Calculated properties

When an F atom (bonded to C, and to Mg of the surface; one of 2 alike) of intact adsorbed CF2 on bare MgO(100) (coverage 0.71 per nm²) is calculated with PBEsol ΔSCF on r2SCAN+rVV10 geometries (remark: its lab check passed, but had no case like this; at best metastable, as a reacted form is lower), the EB(F 1s) (adsorbate-free surface E_vac = 0, calibrated to one experimental line) is 690.64 eV.